Simulation summary

1. ZnGeTe2 (R-3m): DFT-LDA softest optical mode frequency at q = 0 (negative if unstable) 44.49 cm-1
2. MnCoGeSi (P21): MACE-MPA-0 (machine-learned potential) softest optical mode frequency at q = 0 (negative if unstable) 128.8 cm-1
3. ZnGeN2 (R3m): PET-OMAD-S+D3(BJ) (machine-learned potential) softest optical mode frequency at q = 0 (negative if unstable) 117.8 cm-1
4. Mn3RhN (Pm-3m): r2SCAN meta-GGA softest optical mode frequency at q = 0 (negative if unstable) -169.2 cm-1
5. CdSiO3 (R32), at the lattice parameters of ZnSiO3: DFT (PBEsol) softest optical mode frequency at q = 0 (negative if unstable) -66.05 cm-1, mean high-frequency relative permittivity 3.962, direction-averaged n(0) 1.990, birefringence (n_e − n_o) -0.064 [observed: unstrained CdSiO3 (orthorhombic): refractive index 1.739 (at 589 nm)]
6. InGa4BN6 (P3m1): GFN1-xTB (tight binding) softest optical mode frequency at q = 0 (negative if unstable) -78.74 cm-1
7. PbRuO3 (Pm-3m): MACE-MPA-0 (machine-learned potential) softest optical mode frequency at q = 0 (negative if unstable) -52.18 cm-1
8. Sn2PbSi (P21/m): DFT-LDA softest optical mode frequency at q = 0 (negative if unstable) 28.99 cm-1
9. Bi4Te2Se (R-3m): PBE+D3(BJ) softest optical mode frequency at q = 0 (negative if unstable) 30.42 cm-1
10. NaGdO2 (I41/amd), +2% biaxial strain in the (001) plane: DFT (PBE) softest optical mode frequency at q = 0 (negative if unstable) 84.21 cm-1
11. CuAu-ordered GaSb0.5As0.5 (P-4m2), (100) plane strained biaxially by +2.25%, remaining dimensions unchanged: PW91 softest optical mode frequency at q = 0 (negative if unstable) 68.38 cm-1
12. TiTaNb2N4 (R-3m): MACE-MPA-0 (machine-learned potential) softest optical mode frequency at q = 0 (negative if unstable) 11.93 cm-1
13. TiNbRu2 (Fm-3m), under 10 GPa: DFT (PBEsol) softest optical mode frequency at q = 0 (negative if unstable) 195.6 cm-1
14. ordered Zr0.5Ti0.5C (R-3m): r2SCAN meta-GGA softest optical mode frequency at q = 0 (negative if unstable) 211.9 cm-1
15. AgCl (P63mc): MACE-MPA-0+D3(BJ) (machine-learned potential) softest optical mode frequency at q = 0 (negative if unstable) 10.50 cm-1
16. rhombohedral perovskite CsGeBr3, (0001) plane strained biaxially by -1%: DFT (PBE) softest optical mode frequency at q = 0 (negative if unstable) 18.33 cm-1
17. Al2NP (P-6m2): PET-MAD-S 1.6+D3(BJ) (machine-learned potential) softest optical mode frequency at q = 0 (negative if unstable) -318.6 cm-1
18. HfSiCSn (P3m1): PET-MAD-S 1.6 (machine-learned potential) softest optical mode frequency at q = 0 (negative if unstable) -88.63 cm-1
19. LiOsSn2O6 (Fm-3m): MACE-MPA-0 (machine-learned potential) softest optical mode frequency at q = 0 (negative if unstable) -205.1 cm-1
20. CrBr3, two-dimensional crystal: MACE-MPA-0 (machine-learned potential) softest optical mode frequency at q = 0 (negative if unstable) 63.94 cm-1
21. Cd3Se2Te (Cmc21), -3.6% uniaxial strain along [100], other dimensions held: DFT (PBEsol) softest optical mode frequency at q = 0 (negative if unstable) 26.25 cm-1
22. α-BeCl2 (Ibam), (100) plane strained biaxially by +2%: r2SCAN+D3(BJ) softest optical mode frequency at q = 0 (negative if unstable) 76.91 cm-1
23. Cu3VSe4 (P-43m): WC softest optical mode frequency at q = 0 (negative if unstable) 62.11 cm-1
24. perovskite KTaO3, (001) plane strained biaxially by -2%: SevenNet-l3i5 (machine-learned potential) softest optical mode frequency at q = 0 (negative if unstable) -154.9 cm-1
25. HfZrNiP (Pm): MACE-MPA-0 (machine-learned potential) softest optical mode frequency at q = 0 (negative if unstable) 86.73 cm-1
26. 4H-Ge (P63/mmc): DFT (PBE) softest optical mode frequency at q = 0 (negative if unstable) 47.26 cm-1
27. Na3As-type Na3Sb, (0001) plane strained biaxially by -1.5%: r2SCAN meta-GGA softest optical mode frequency at q = 0 (negative if unstable) 48.21 cm-1
28. ZrTa3WC5 (Cm): MACE-MPA-0 (machine-learned potential) softest optical mode frequency at q = 0 (negative if unstable) 57.57 cm-1
29. ordered Hf0.5Ti0.5O2 (I-4m2), (001) plane strained biaxially by +0.8%: MACE-MPA-0 (machine-learned potential) softest optical mode frequency at q = 0 (negative if unstable) -170.2 cm-1
30. Mg2OsH6 (Fm-3m), (111) plane strained biaxially by +3%: DFT (PBEsol) softest optical mode frequency at q = 0 (negative if unstable) 139.2 cm-1, mean high-frequency relative permittivity 5.173, direction-averaged n(0) 2.275, birefringence (n_e − n_o) -0.015
31. GaAl2B2As5 (Imm2): r2SCAN meta-GGA softest optical mode frequency at q = 0 (negative if unstable) 72.59 cm-1
32. Fe2PdNi (Pmm2): PET-OMat-S (machine-learned potential) softest optical mode frequency at q = 0 (negative if unstable) 107.7 cm-1